crystal; symmetry; case; method; donor level below the CBM [eV]; acceptor ionisation energy (EA − EV) [eV]; depth of the deepest CTL from the closest band edge [eV]
CdI2-type silicon disulfide; -; vanadium at the Si position; r2SCAN+rVV10, against HSE06's band edges; 1.67; 1.08; 1.08
Sc2GeO5; C2/c; Sb on Ge's site; r2SCAN, against HSE06's band edges; 2.53; 3.65; 2.53